(001)-oriented Zr₃CoGe₂ surface in Pnma, 15.6 Å thick film
functional: HSE12
work function: 4.1 eV

Fe2Pt3Ni3 in Pmmm, neutral Pt-on-Ni antisite (site 3 of 3), 32-atom cell
functional: DFT (r2SCAN)
mean outward shift of the defect site's first shell of neighbours: 0.039 Å
largest shift of a host atom: 0.066 Å

(10-10)-oriented BaV₂CoO₈ surface in P-3, 8.9 Å thick film
functional: DFT (PBEsol)
remark: doubtful
surface energy: 0.6 J/m²

In4SbSe3 in I4/mmm, (100) surface, 5.9 Å film
functional: DFT (r2SCAN)
surface energy: 0.2 J/m²

CaTaPd₆ in P4/mmm
functional: DFT (r2SCAN)
density of states within about 0.4 eV of the Fermi level: 0.350 states/eV per atom

BaLaAuTe₃ in Cmcm, neutral lanthanum on the gold site (LaAu), vs. pure elements, 36 atoms/cell
functional: r2SCAN+D3(BJ)-ATM
remark: doubtful: it includes the strain energy of another functional's geometry
formation energy: 0.0 eV

ZrCu₂Si₂ in I4/mmm
functional: DFT (PBEsol)
elastic constant C33: 259.7 GPa
elastic constant C44: 79.25 GPa
Poisson's ratio (Hill average): 0.293
longitudinal speed of sound in a polycrystal: 6.321 km/s
transverse speed of sound in a polycrystal: 3.418 km/s
elastic Debye temperature: 470.7 K

PbCdBr2I2 in P-1
functional: LC-ωPBE
calculated band gap: 8.0 eV

Hf₃GeCN in P-3m1
functional: hybrid DFT (HSE06)
bulk modulus: 197 GPa

TaMoC₂ in P-6, neutral vacancy on the tantalum sublattice (VTa) (site 2 of 3), 36-atom supercell
functional: optB88-vdW
density of states within about 0.4 eV of the Fermi level: 0.393 states/eV per atom

Sc₂ZrN₃ in P-3m1, lead incorporated on the zirconium sublattice (PbZr), sublattice concentration 1/4
functional: DFT (r2SCAN)
lattice constant a: 3.254 Å
lattice constant c: 7.893 Å
mean distance from the doped site to its 6 nearest neighbours: 2.452 Å
change in volume per atom: 4.029 %

alpha-TeO₂ in P4₁2₁2, calcium incorporated on the tellurium sublattice (CaTe), sublattice concentration 1/8
functional: WC
remark: doubtful: it includes the strain energy of another functional's geometry
substitution energy: -3.5 eV